## K7Ba8Nb8(SH)S31 in P1
HSEsol results
density ρ: 3.27 g/cm^3
formation energy with respect to competing phases: 17 meV/atom

## TiW3N6 in P6_3/mcm
r2SCAN results
formation enthalpy: -0.73 eV per atom

## Fe3Co in P4/mmm
r2SCAN results
density ρ: 8.17 g/cm^3
cohesive energy: 4.81 eV per atom
DOS at the Fermi level: 0.325 per eV per atom

## Rb2TeSe3 in P2_13
a learned potential, on slabs that it relaxed and DFT didn't results
weighted surface energy ⟨γ⟩ from the Wulff construction (slabs optimised with an ML potential, not with DFT): 0.19 J m-2
fractional contribution of the dominant facet family to the Wulff surface area, using MLFF-relaxed rather than DFT-relaxed slabs: 59 %
Wulff shape flatness (MLIP-relaxed slabs, no DFT relaxation): 1
elongation of the equilibrium crystal shape from slabs relaxed with a machine-learned potential rather than DFT: 1
sphericity Ψ of the Wulff construction from slabs optimized with a machine-learned interatomic potential and not with DFT: 0.93